Calculated properties

formula & symmetry & system & theory & remark & result \\
\hline
O/Al(111) at a coverage of 10.9 atoms/nm² & - & recoil ejection of O from the surface, O atom 0.02 Å below the topmost atom, with 3 O-Al bonds to the surface, 10.81 eV recoil along the outward surface normal, 0.83 nm² cell, 0 K, single trajectory & r2SCAN molecular dynamics & - & ΔE_pot at 57.97 fs 8.71 eV; ΔE_pot at 73.2 fs 8.87 eV \\
α-quartz SiO₂(101̄0), vicinal silanol coverage 7.6 nm⁻² & - & reaction O-H* + SiH3(NiPr2) → O-SiH3* + HNiPr2 (first ligand exchange), surface cell area 1.31 nm² & ωB97M-V//r2SCAN+rVV10 & r2SCAN+rVV10 missed its lab check on barriers & activation barrier, largest rise from a minimum to a saddle 0.17 eV; apparent barrier referenced to separated reactants -0.59 eV; reverse barrier from the adsorbed products 0.47 eV; max(Ej − Ei) over all states i and later states j of the reaction path, including the desorbed state 0.39 eV \\
sapphire (Al₂O₃) & - & Hf_Al–Y_Al pair, charge 0, spin 1/2, about C3 symmetry, nucleus: Al with 6 O at 1.82 to 1.99 Å, 2.9 Å from the atom with the most spin, mean of 3 alike & HSE06 & the isotropic part lacks core polarization & ²⁷Al isotropic hyperfine coupling constant 6.56 MHz; ²⁷Al anisotropic hyperfine constant b (A∥ = a + 2b) 0.44 MHz \\
P at the coincidence interface of Mo(110) with N-terminated wurtzite AlN(000-1) & - & most stable site, one solute atom per 0.84 nm², matched at 6:5 surface cells, rotated by 19.5°, AlN strained by 1.4% and -0.6% & r2SCAN & an idealized interface, with no sites tried inside the AlN & solute-to-nearest-Mo distance for the P solute 2.40 Å; solute-to-nearest-N distance for the P solute 2.95 Å; solute-to-nearest-Al distance for the P solute 2.96 Å; P solute charge from Bader analysis -0.98 e; V_Voronoi of the P solute 14.4 Å^3 \\
Si(111) with every top Si atom bearing a single H & - & etch step (*Si)SiI3 + I(g) → *Si• + SiI4(g) (I• breaking the last Si-Si back bond; once the site has reacted with 2 HI), surface unit cell of 1.15 nm² & r2SCAN+rVV10 & its electronic state is in doubt; other bonds change too & zero-point correction to the activation barrier from the adsorbed state -0.02 eV \\
amorphous GeS2 & - & one triplet O2 molecule & transition-state theory on PBE0-D3(BJ) on r2SCAN+rVV10 geometries & not checked against measurements; a learned potential made the glass; the search can miss sites where the gas takes an electron or reacts; uncertain by an order of magnitude or more; a real film may be far more permeable; in some cells one of the path's saddles is unconfirmed, so the barrier may be too low, or the top is approximate, as no saddle converged & log₁₀[P/(mol m⁻¹ s⁻¹ Pa⁻¹)] for the dilute gas at 25 °C, 5-cell median -20.8; log₁₀[P/(mol m⁻¹ s⁻¹ Pa⁻¹)] for the dilute gas at 200 °C, 5-cell median -18.6; log₁₀[P/(mol m⁻¹ s⁻¹ Pa⁻¹)] for the dilute gas at 400 °C, 5-cell median -17.4 \\
C-type Y₂O₃ & - & N_O–V_O pair, charge +2, spin 1/2, about C1 symmetry, nucleus: O with 4 Y at 2.16 to 2.35 Å, 3.13 Å from the atom with the most spin & PBEsol on HSE06 geometries & - & isotropic ¹⁷O hyperfine constant A_iso -0.71 MHz; anisotropic ¹⁷O hyperfine coupling constant b (A∥ = a + 2b) -1.95 MHz; ¹⁷O quadrupolar coupling constant CQ -1.02 MHz; local spin population from Voronoi analysis 0.015 electrons \\
bulk diffusion of Re in Rh & - & - & PBEsol & the same calculation in r2SCAN missed its lab check; not relaxed in its magnetic state & overall diffusion activation energy (migration plus any defect formation) 4.83 eV \\
amorphous In-Ga mixed oxide with a molar In-to-Ga ratio of 2:1 & - & O atom (bonded to 2 In and 1 Ga; 3.70 Å from the defect) at interstitial H (charge +1; as a hydroxyl; nearest metals In at 2.5 Å, Ga at 2.6 Å, In at 2.6 Å, Ga at 2.8 Å and In at 2.8 Å) & LAK on r2SCAN geometries & such values missed their lab check; a learned potential made the glass & ¹⁷O quadrupole coupling C_Q (eQV_zz/h) 5.02 MHz \\
AuAl₂ & #225 & boron trapped by the aluminum vacancy, B with 7 Al and 1 Au neighbours, one Au moved onto an Al site, vacancy formation included, B from α-rhombohedral B, removed Al referenced to the pure element & r2SCAN & not checked against measurements & solution energy without ZPE correction 2.48 eV \\
β-Si₃N₄ & - & Ta_Si & G0W0@r2SCAN + r2SCAN relaxation energies & spin-orbit coupling matters here, and is left out; less sure for a partly filled d or f shell; an unsure finite-size correction; the host's gap may be too narrow; not converged with the cell's size; not checked against measurements & (3-/1-) CTL above the VBM 5.18 eV \\
amorphous 1:4:1 indium-gallium-zinc oxide & - & Ga atom (bonded to 4 O at 1.80 to 1.90 Å) (the lower in coupling of 2 such), defect-free quenched configuration #8 & LAK on r2SCAN geometries & such values missed their lab check; a learned potential made the glass & ⁷¹Ga quadrupole coupling constant (C_Q) -18.9 MHz \\